{"formula": "aqueous cleavage of the Zn-O bond of Zn(OH)(H2O)2-OIn(OH)2(H2O) (a cluster model of an oxide of In, Ga, Zn or Sn, such as IGZO or ITO) by water", "case": "3 further explicit waters, in pure water, hydrolysis", "xc": "r2SCAN-D4/SMD//B3LYP-D4", "remark": "this method missed its lab check; the change with temperature is unreliable; the metal has fewer neighbors than in many solids, so may react far more easily than its film; the metal may hold too few waters; ωB97M-V's barriers on metals are below measured ones; forms with a further bridge, which can be much lower, were left out", "base-10 logarithm of the per-bond Eyring rate (s⁻¹) in neat water at 80 °C": 7.5, "base-10 logarithm of the per-bond Eyring rate (s⁻¹) in neat water at 160 °C": 7.4}
{"formula": "the aqueous cleavage of the B-F bond of [B(OH)3-F]⁻ by OH⁻", "case": "3 further explicit waters, etchant at 1 mol/L, dissociative path", "xc": "LC-ωPBE-D3(BJ)/SMD//B3LYP-D4", "remark": "this method missed its lab check; the change with temperature is unreliable; continuum solvation is poor at so high a charge", "log₁₀(k_TST/s⁻¹) per bond (80 °C, [etchant] = 1 M)": 1.4}
{"formula": "Si(OH)3-OAs(OH)2 + OH⁻ reaction in water (Si–O cleavage, cluster model of arsenic-doped oxide)", "case": "3 further explicit waters, etchant at 1 mol/L, associative path", "xc": "PBE0-D3(BJ)/SMD//B3LYP-D4", "remark": "this method missed its lab check; the change with temperature is unreliable", "log₁₀(k_TST/s⁻¹) per bond (80 °C, [etchant] = 1 M)": 6.0}
{"formula": "the aqueous cleavage of the Si-C bond of Si(OH)3-CH2SiH3 (a cluster model of SiC or SiCO) by acid hydrolysis with H3O⁺", "case": "4 further explicit waters, etchant at 1 mol/L, direct path with no adduct", "xc": "LC-ωPBE-D3(BJ)/SMD//B3LYP-D4", "remark": "this method missed its lab check; the change with temperature is unreliable; probably too high, as the hydronium must stay beside the bond", "log₁₀(k_TST/s⁻¹) per bond (80 °C, [etchant] = 1 M)": -12.8, "log₁₀(k_TST/s⁻¹) per bond (160 °C, [etchant] = 1 M)": -9.9}
{"formula": "Si–N bond scission by aqueous HF/H3PO4 in the SiN_x model cluster Si(NH2)2F-NHSiH3", "case": "3 further explicit waters, etchant at 1 mol/L, its parts already together, associative path", "xc": "PBE0-D3(BJ)/SMD//B3LYP-D4", "remark": "this method missed its lab check; the change with temperature is unreliable; probably overstates the barrier, as another protonated group would leave first; ωB97M-V's Si-N barriers are far below those from measured etch rates", "log10 of the Eyring rate constant per bond (s⁻¹) at 80 °C and 1 M preassociated etchant": 7.1, "log10 of the Eyring rate constant per bond (s⁻¹) at 160 °C and 1 M preassociated etchant": 8.3}
{"formula": "the aqueous cleavage of the Si-Br bond of SiH2(SiH3)-Br (a cluster model of silicon after a halogen's etch) by HF", "case": "3 further explicit waters, etchant at 1 mol/L, associative path", "xc": "r2SCAN-D4/SMD//B3LYP-D4", "remark": "this method missed its lab check; the change with temperature is unreliable; rough, as its top isn't a saddle", "log₁₀(k_TST/s⁻¹) per bond (80 °C, [etchant] = 1 M)": 6.8}
{"formula": "Si–N bond cleavage by HF2⁻ at Si(OH)2-NH in the Si(OH)2NH(SiH2NH) ring (silicon nitride cluster model) in aqueous solution", "case": "3 further explicit waters, etchant at 1 mol/L, associative path", "xc": "ωB97M-V/C-PCM//B3LYP-D4", "remark": "this method missed its lab check; the change with temperature is unreliable; ωB97M-V's Si-N barriers are far below those from measured etch rates", "log₁₀(k_TST/s⁻¹) per bond (80 °C, [etchant] = 1 M)": 3.8}
{"formula": "reaction of NH2OH, via its O atom, with the Ta2O5 cluster model TaO(OH)2-OTaO(OH)2 that breaks the Ta–O bond in aqueous solution", "case": "3 further explicit waters, etchant at 1 mol/L, a path on which the metal first binds the new group", "xc": "LC-ωPBE-D3(BJ)/SMD//B3LYP-D4", "remark": "this method missed its lab check; the change with temperature is unreliable; the metal has fewer neighbors than in many solids, so may react far more easily than its film; the metal may hold too few waters; ωB97M-V's barriers on metals are below measured ones; forms with a further bridge, which can be much lower, were left out", "log₁₀(k_TST/s⁻¹) per bond (80 °C, [etchant] = 1 M)": 4.8}
{"formula": "the aqueous cleavage of the Si-O bond of SiH(OH)2-OSiH3 (a cluster model of hydrogen silsesquioxane) by HF with H3O⁺", "case": "3 further explicit waters, etchant at 1 mol/L, its parts already together, associative path", "xc": "LC-ωPBE-D3(BJ)/SMD//B3LYP-D4", "remark": "this method missed its lab check; the change with temperature is unreliable", "log10 of the Eyring rate constant per bond (s⁻¹) at 80 °C and 1 M preassociated etchant": 1.8}
{"formula": "aqueous cleavage of the Al-O bond of Al(OH)2(H2O)-OSi(OH)3 (a cluster model of a silicate of Al) by HF2⁻ with NH4⁺", "case": "3 further explicit waters, etchant at 1 mol/L, its parts already together, a path on which the metal first binds the new group", "xc": "ωB97M-V/C-PCM//B3LYP-D4", "remark": "this method missed its lab check; the change with temperature is unreliable; the metal has fewer neighbors than in many solids, so may react far more easily than its film; the metal may hold too few waters; ωB97M-V's barriers on metals are below measured ones; forms with a further bridge, which can be much lower, were left out", "log10 of the Eyring rate constant per bond (s⁻¹) at 80 °C and 1 M preassociated etchant": 3.0}
{"formula": "aqueous-phase reaction of NH3 with Si(SiH3)(OH)2-SiH3 (Si cluster model) that breaks the Si-Si bond", "case": "3 further explicit waters, etchant at 1 mol/L, associative path", "xc": "LC-ωPBE-D3(BJ)/SMD//B3LYP-D4", "remark": "this method missed its lab check; the change with temperature is unreliable", "log₁₀(k_TST/s⁻¹) per bond (80 °C, [etchant] = 1 M)": -4.1}
{"formula": "reaction in which H2O2 in water oxidizes the germanium–silicon bond of the SiGe model cluster Ge(SiH3)F2-SiH3", "case": "3 further explicit waters, etchant at 1 mol/L, multistep oxidation", "xc": "PBE0-D3(BJ)/SMD//B3LYP-D4", "remark": "this method missed its lab check; the change with temperature is unreliable; ωB97M-V's barriers for Ge and SiGe are far above those from measured etch rates", "log₁₀(k_TST/s⁻¹) per bond (80 °C, [etchant] = 1 M)": 0.8}
{"formula": "Si–N bond cleavage by aqueous OH⁻ in the silicon nitride cluster model Si(NH2)3-NHSi(NH2)3", "case": "3 further explicit waters, etchant at 1 mol/L, associative path", "xc": "PBE0-D3(BJ)/SMD//B3LYP-D4", "remark": "this method missed its lab check; the change with temperature is unreliable; ωB97M-V's Si-N barriers are far below those from measured etch rates", "log₁₀(k_TST/s⁻¹) per bond (80 °C, [etchant] = 1 M)": 0.4}
{"formula": "Si–Cl bond cleavage in SiCl3-Cl via acid hydrolysis with H3O⁺ in water", "case": "3 further explicit waters, etchant at 1 mol/L, associative path", "xc": "r2SCAN-D4/SMD//B3LYP-D4", "remark": "this method missed its lab check; the change with temperature is unreliable; probably too high, as the hydronium must stay beside the bond", "log₁₀(k_TST/s⁻¹) per bond (80 °C, [etchant] = 1 M)": -0.7, "log₁₀(k_TST/s⁻¹) per bond (160 °C, [etchant] = 1 M)": -0.1}
{"formula": "the aqueous cleavage of the Si-N bond of Si(OH)3-NH2 (a cluster model of silicon nitride) by HF", "case": "3 further explicit waters, etchant at 1 mol/L, associative path", "xc": "r2SCAN-D4/SMD//B3LYP-D4", "remark": "this method missed its lab check; the change with temperature is unreliable; ωB97M-V's Si-N barriers are far below those from measured etch rates", "log₁₀(k_TST/s⁻¹) per bond (80 °C, [etchant] = 1 M)": 10.4}
{"formula": "aqueous-phase scission of the Si-C linkage by HF in the Si(OH)3-CH3 cluster representing a low-κ SiCOH dielectric", "case": "3 further explicit waters, etchant at 1 mol/L, associative path", "xc": "PBE0-D3(BJ)/SMD//B3LYP-D4", "remark": "this method missed its lab check; the change with temperature is unreliable", "log₁₀(k_TST/s⁻¹) per bond (80 °C, [etchant] = 1 M)": -12.2}
{"formula": "aqueous-phase scission of the Si-C linkage by HF2⁻ in the Si(OH)3-CH3 cluster representing an organosilicate low-κ dielectric", "case": "3 further explicit waters, etchant at 1 mol/L, associative path", "xc": "LC-ωPBE-D3(BJ)/SMD//B3LYP-D4", "remark": "this method missed its lab check; the change with temperature is unreliable; B3LYP-D4 and ωB97M-V disagree, so the saddle may be misplaced", "log₁₀(k_TST/s⁻¹) per bond (80 °C, [etchant] = 1 M)": -12.0}
{"formula": "aqueous-phase Ge–H bond breaking induced by HF2⁻ in the GeH(SiH3)F–H cluster representing SiGe", "case": "3 further explicit waters, etchant at 1 mol/L, associative path", "xc": "PBE0-D3(BJ)/SMD//B3LYP-D4", "remark": "this method missed its lab check; the change with temperature is unreliable; ωB97M-V's barriers for Ge and SiGe are far above those from measured etch rates", "log₁₀(k_TST/s⁻¹) per bond (80 °C, [etchant] = 1 M)": -5.6}
{"formula": "Ga-As bond breaking by acid hydrolysis (H3O⁺, aqueous) in the Ga(OH)2(H2O)-AsH2 cluster model of GaAs", "case": "3 further explicit waters, etchant at 1 mol/L, hydrolysis", "xc": "DLPNO-CCSD(T)/CBS//B3LYP-D4 plus ωB97M-V/SMD solvation", "remark": "this method missed its lab check; the change with temperature is unreliable; the metal has fewer neighbors than in many solids, so may react far more easily than its film; the metal may hold too few waters; ωB97M-V's barriers on metals are below measured ones", "log₁₀(k_TST/s⁻¹) per bond (80 °C, [etchant] = 1 M)": 0.4, "log₁₀(k_TST/s⁻¹) per bond (160 °C, [etchant] = 1 M)": 0.7}
{"formula": "the aqueous cleavage of the Si-Si bond of Si(SiH3)(PH2)(OH)-SiH3 (a cluster model of silicon with phosphorus) by F⁻", "case": "3 further explicit waters, etchant at 1 mol/L, associative path", "xc": "PBE0-D3(BJ)/SMD//B3LYP-D4", "remark": "this method missed its lab check; the change with temperature is unreliable", "log₁₀(k_TST/s⁻¹) per bond (80 °C, [etchant] = 1 M)": 0.4}
{"formula": "Nb–N bond-breaking step in wet etching of surface-oxidized niobium nitride by aqueous H2O2 (NbO(OH)2-NHNbO(OH)2 cluster, no O–O scission)", "case": "3 further explicit waters, etchant at 1 mol/L, a path on which the metal first binds the new group", "xc": "ωB97M-V/C-PCM//B3LYP-D4", "remark": "this method missed its lab check; the change with temperature is unreliable; rough, as its top isn't a saddle; the metal has fewer neighbors than in many solids, so may react far more easily than its film; the metal may hold too few waters; ωB97M-V's barriers on metals are below measured ones; forms with a further bridge, which can be much lower, were left out", "log₁₀(k_TST/s⁻¹) per bond (80 °C, [etchant] = 1 M)": 6.9}
{"formula": "breaking of the Si-C bond by H2O attack on Si(OSiH3)(OH)2-CH3 (a molecular model of low-k organosilicate) in aqueous media", "case": "3 further explicit waters, in pure water, associative path", "xc": "LC-ωPBE-D3(BJ)/SMD//B3LYP-D4", "remark": "this method missed its lab check; the change with temperature is unreliable; a lower path may exist", "base-10 logarithm of the per-bond Eyring rate (s⁻¹) in neat water at 80 °C": -18.6, "base-10 logarithm of the per-bond Eyring rate (s⁻¹) in neat water at 160 °C": -14.5}
{"formula": "SiON wet-etch step in which OH⁻ cleaves the Si-N bond of the model cluster Si(OSiH3)2(OH)-NHSiH3 in water", "case": "3 further explicit waters, etchant at 1 mol/L, associative path", "xc": "PBE0-D3(BJ)/SMD//B3LYP-D4", "remark": "this method missed its lab check; the change with temperature is unreliable; ωB97M-V's Si-N barriers are far below those from measured etch rates", "log₁₀(k_TST/s⁻¹) per bond (80 °C, [etchant] = 1 M)": 4.9}
{"formula": "the aqueous oxidation of the Si-Si bond of SiH2-SiH2 in the ring SiH2(SiH2)3 (a cluster model of amorphous silicon) by H2O2", "case": "3 further explicit waters, etchant at 1 mol/L, one-step oxidation", "xc": "DLPNO-CCSD(T)/CBS//B3LYP-D4 plus ωB97M-V/SMD solvation", "remark": "this method missed its lab check; the change with temperature is unreliable", "log₁₀(k_TST/s⁻¹) per bond (80 °C, [etchant] = 1 M)": -5.5}
{"formula": "aqueous cleavage of the Si-N bond of SiF2-NH in the ring SiF2NH(SiH2NH)2 (a cluster model of silicon nitride) by HF with H3O⁺", "case": "3 further explicit waters, etchant at 1 mol/L, its parts already together, associative path", "xc": "r2SCAN-D4/SMD//B3LYP-D4", "remark": "this method missed its lab check; the change with temperature is unreliable; rough, as its top isn't a saddle; ωB97M-V's Si-N barriers are far below those from measured etch rates", "log10 of the Eyring rate constant per bond (s⁻¹) at 80 °C and 1 M preassociated etchant": 6.9}
{"formula": "neutral aqueous hydrolysis of In(OH)F(H2O)–OIn(OH)2(H2O) (a cluster mimicking In2O3) at the In–O bond", "case": "3 further explicit waters, in pure water, hydrolysis", "xc": "LC-ωPBE-D3(BJ)/SMD//B3LYP-D4", "remark": "this method missed its lab check; the change with temperature is unreliable; the metal has fewer neighbors than in many solids, so may react far more easily than its film; the metal may hold too few waters; ωB97M-V's barriers on metals are below measured ones; forms with a further bridge, which can be much lower, were left out", "base-10 logarithm of the per-bond Eyring rate (s⁻¹) in neat water at 80 °C": 5.9, "base-10 logarithm of the per-bond Eyring rate (s⁻¹) in neat water at 160 °C": 7.1}
{"formula": "aqueous-phase scission of the Si-O linkage by HCl in the Si(CH3)(OH)2-OSiH3 cluster representing a low-κ SiCOH dielectric", "case": "3 further explicit waters, etchant at 1 mol/L, its parts already together, associative path", "xc": "DLPNO-CCSD(T)/CBS//B3LYP-D4 plus ωB97M-V/SMD solvation", "remark": "this method missed its lab check; the change with temperature is unreliable", "log10 of the Eyring rate constant per bond (s⁻¹) at 80 °C and 1 M preassociated etchant": -1.4}
{"formula": "SiON wet-etch step in which HF2⁻ cleaves the Si-N bond of the model cluster Si(OSiH3)2(NH2)-NHSiH3 in water", "case": "3 further explicit waters, etchant at 1 mol/L, associative path", "xc": "r2SCAN-D4/SMD//B3LYP-D4", "remark": "this method missed its lab check; the change with temperature is unreliable; probably overstates the barrier, as another protonated group would leave first; ωB97M-V's Si-N barriers are far below those from measured etch rates", "log₁₀(k_TST/s⁻¹) per bond (80 °C, [etchant] = 1 M)": 6.3}
{"formula": "the aqueous cleavage of the Si-Ge bond of SiH2(OH)-Ge(SiH3)3 (a cluster model of SiGe) by water", "case": "3 further explicit waters, in pure water, associative path", "xc": "ωB97M-V/C-PCM//B3LYP-D4", "remark": "this method missed its lab check; the change with temperature is unreliable; ωB97M-V's barriers for Ge and SiGe are far above those from measured etch rates", "base-10 logarithm of the per-bond Eyring rate (s⁻¹) in neat water at 80 °C": 2.6, "base-10 logarithm of the per-bond Eyring rate (s⁻¹) in neat water at 160 °C": 3.2}
{"formula": "splitting of Si(OSiH3)(CH3)2–OSiH3 (a cluster mimicking low-k organosilica) at the Si–O bond by F⁻ in water", "case": "3 further explicit waters, etchant at 1 mol/L, direct path with no adduct", "xc": "LC-ωPBE-D3(BJ)/SMD//B3LYP-D4", "remark": "this method missed its lab check; the change with temperature is unreliable; a lower path may exist", "log₁₀(k_TST/s⁻¹) per bond (80 °C, [etchant] = 1 M)": -7.5}
{"formula": "H3O⁺-assisted cleavage of the Si–N bond of Si(NHSiH3)F2-NHSiH3 (a Si3N4 model cluster) by HF in water", "case": "3 further explicit waters, etchant at 1 mol/L, its parts already together, associative path", "xc": "PBE0-D3(BJ)/SMD//B3LYP-D4", "remark": "this method missed its lab check; the change with temperature is unreliable; ωB97M-V's Si-N barriers are far below those from measured etch rates", "log10 of the Eyring rate constant per bond (s⁻¹) at 80 °C and 1 M preassociated etchant": 4.7}
{"formula": "aqueous-phase rupture of the Ge–N linkage in Ge(OH)3-NHGe(OH)3, a molecular model of surface-oxidised germanium nitride, by water alone", "case": "3 further explicit waters, in pure water, associative path", "xc": "PBE0-D3(BJ)/SMD//B3LYP-D4", "remark": "this method missed its lab check; the change with temperature is unreliable", "base-10 logarithm of the per-bond Eyring rate (s⁻¹) in neat water at 80 °C": 3.1, "base-10 logarithm of the per-bond Eyring rate (s⁻¹) in neat water at 160 °C": 3.1}